First-principles data

compound, space group, functional, remark, length of lattice vector c [angstrom]
HgCl, I41/amd, DFT (PBEsol), doubtful, 9.654